Simulation summary

Within PET-OMAD-S (machine-learned potential), chalcopyrite copper gallium selenide (I-42d, #122) is found to have a bulk elastic modulus of 67 GPa. In experiments on CuGaSe2 (I-42d), the bulk modulus is 71 GPa (chalcopyrite).
Within PBEsol, orthorhombic BiCu2In4SbTe4 (C222, #21) is found to have a lowest q = 0 optical phonon frequency ν_opt (minus sign if imaginary) of 27.74 cm⁻¹.
trigonal C2TiV3 (P3m1, #156) was studied in PBEsol, where its average volume per atom equals 11 Å³/atom.
Within PET-OMat-S+D3(BJ) (machine-learned potential), tetragonal BaCsP (P4/nmm, #129) is found to have a Hill-averaged shear modulus G_H of 7.29 GPa, an isotropic Young's modulus in the Voigt–Reuss–Hill (VRH) scheme of 19.39 GPa, an elastic constant C11 of 28.48 GPa, an elastic constant C12 of 21.13 GPa, an elastic constant C13 of 9.47 GPa and an elastic constant C33 of 35.01 GPa.
tetragonal Rh4Ti (I4/mmm, #139) (using the CrRh4 cell parameters) was studied in r2SCAN, where its computed band gap equals 0.0 eV.
Within r2SCAN, tetragonal HfInSc (P4/nmm, #129) (remark: without LO-TO splitting) is found to have a highest optical phonon frequency at Γ of 202 cm⁻¹.
Within WC, orthorhombic As2Co4GeSiY2 (Amm2, #38) is found to have a density of states N(E) averaged over approximately E_F ± 0.4 eV of 0.632 states/eV per atom, a spin polarization near the Fermi level of 10.53 % and a maximum atom-resolved spin moment of 0.609 μ_B.
tetragonal IrTa (P4/mmm, #123) was studied in r2SCAN, where its ρλ figure of merit for basal-plane transport equals 6.294 10⁻¹⁶ Ω m² and its product of resistivity and electron mean free path along the c direction equals 6.794 10⁻¹⁶ Ω m².